Computed values

- elementary step SiH3CH3* → SiH2CH3* + H* on RuSi(110) (CsCl structure, Ru/Si termination) precovered with 13.4 O nm⁻², 0.97 nm² cell: harmonic transition-state theory on RPBE//rev-vdW-DF2 (remark: the layer has a lower arrangement that the search missed; the surface itself rearranges; counts from the reactant's rearranged layer; the top may be too high, as its layer is in a higher form than the reactant's; may include a further rebuilding of the surface; the barrier may be too low, as DFT didn't follow the whole path) log10 of the reaction probability per collision from the gas (300 °C, if the layer doesn't block it) -23.1
- In at an Nb site in a-NbN, mean over sites: RPBE on r²SCAN geometries (remark: not checked against measurements; a learned potential made the glass; some hops differ from the host atom's; sites were chosen for an easy hop of the host's atom) binding energy to a neighbouring Nb vacancy (positive if they attract) 0.32 eV
- the gas-phase ligand exchange Rh(CH2CHCH2)(CO)2 + SiCl(CH3)3 → RhCl(CO)2 + Si(CH2CHCH2)(CH3)3: ωB97X-D3(BJ) transition-state entropy at 298 K and 1 bar (relative to the separated reactants, singlet path, step 2 of 2) -195.0 J/(mol K), zero-point contribution to the transition-state enthalpy (relative to the separated reactants, singlet path, step 2 of 2) 7.3 kJ/mol
- CHCCH adsorbate on the Al/Ru-terminated RuAl(110) facet: rev-vdW-DF2 shortest bond from adsorbate C to surface Ru 2.04 Å, shortest bond from adsorbate C to surface Al 2.13 Å, longest C-H bond length within the adsorbate 1.11 Å, longest C-C bond length within the adsorbate 1.41 Å
- a-InGaZnO (In:Ga:Zn = 3:1:1), O atom (of those within 4 Å) whose 1s level changes most at an O vacancy holding one H (charge -1; with two electrons trapped on metals): HSE06 on r²SCAN geometries (remark: such values missed their lab check; a learned potential made the glass; most sites may ionize in a larger cell; some sites aren't minima in HSE06; some sites include a lasting rearrangement of the glass; most sites are probably less stable than at charge +1) size of the quadrupole coupling C_Q of ¹⁷O (mean over 30 sites) 3.80 MHz, size of the quadrupole coupling C_Q of ¹⁷O (lowest of 30 sites) 1.35 MHz, size of the quadrupole coupling C_Q of ¹⁷O (highest of 30 sites) 5.75 MHz, scatter (1σ) of the size of the quadrupole coupling C_Q of ¹⁷O (over 30 sites) 1.31 MHz, size of the quadrupole coupling C_Q of ¹⁷O (mean over the 3 sites where it's bonded to 2 In and 1 Ga) 4.12 MHz, size of the quadrupole coupling C_Q of ¹⁷O (mean over the 3 sites where it's bonded to 2 In and 1 Zn) 5.46 MHz
- N substituting for O, with H added, near the a-Al2O3/a-InGaZnO4 interface, 2.5 Å into the amorphous InGaZnO4 from interface 1: HSE06 (remark: one site in one model; includes a wider rearrangement of the stack; the passivant doesn't stay bonded at the defect; an unsure charge correction; not checked against measurements) binding energy (positive if bound) relative to interstitial H 4.7 Å into the amorphous InGaZnO4 (Fermi level at the VBM of amorphous InGaZnO4) -0.45 eV, binding energy (positive if bound) relative to interstitial H 4.7 Å into the amorphous InGaZnO4 (Fermi level at mid-gap of amorphous InGaZnO4) -0.45 eV
- pristine Al(111) surface, reaction AlMe2* → AlMe* + Me* (further dissociation; following AlMe3 → AlMe2* + Me*; the grafted Al is bonded to two Al of the surface), 1.10 nm² cell: r²SCAN+rVV10 zero-point correction to the activation barrier 0.01 eV, zero-point correction to the reaction energy 0.01 eV
- CH3OH adsorbed on the MeCp-precovered Ir(211) surface (1.6 MeCp/nm²), 1.82 nm² cell: RPBE//rev-vdW-DF2 (remark: the same calculation in rev-vdW-DF2 missed its lab check on clean surfaces; the clean surface's cell may differ in width) change in adsorption energy from the clean surface (positive if weaker) 0.20 eV
- In-Zn-O in the amorphous phase (In:Zn at. ratio 1:2), O atom (of a hydroxyl; neighbours Zn at 2.01 Å (which has 3 O), In at 2.12 Å (5 O), In at 2.62 Å (7 O); H at 0.993 Å; 0.99 Å from the defect) at an O vacancy holding two H (charge +2; as one H on metal and a hydroxyl; the missing O was bonded to 1 In and 3 Zn; nearest metals Zn at 1.9 Å, Zn at 2.0 Å, In at 2.2 Å, Zn at 2.2 Å and Zn at 2.8 Å): LAK ΔSCF on r²SCAN geometries (remark: a learned potential made the glass; without the cell's charged background, about 0.2 eV higher per unit of positive charge) core-level O 1s binding-energy shift (relative to its element's mean in the defect-free film) 1.49 eV
- layered hexagonal (held flat) ZnO with In on 8.33% of the cation sites and compensating vacancies on 4.17% of the cation sites, stress-free, one quasi-random Zn42In4O48 cell: r²SCAN (remark: not checked against measurements) energy relative to the wurtzite phase 75.6 meV per formula unit
- binding of C10H12N2O8⁴⁻ to [Cr(H2O)6]³⁺ in water to give [Cr(C10H12N2O8)]⁻ and 6 H2O, ligand, in any protonation state: ethylenediaminetetraacetate: ωB97M-V/SMD//B3LYP-D4 with no outer waters (remark: this method missed its lab check; the method's mean absolute error on like measurements is 9.3 log units) log10 of the binding constant at 25 °C 71.2, standard Gibbs energy of reaction at 25 °C -406.3 kJ/mol
- α-Al2O3 [R-3c], Cd on Al's site, charge 0, spin 1/2, about C1 symmetry, nucleus: O with 3 Al at 1.82 to 1.95 Å and 1 Cd at 2.23 Å, 2.67 Å from the atom with the most spin: HSE06 (remark: the sign means little, as η is near 1) quadrupole coupling eQVzz/h of ¹⁷O 1.83 MHz, field-gradient asymmetry η 0.93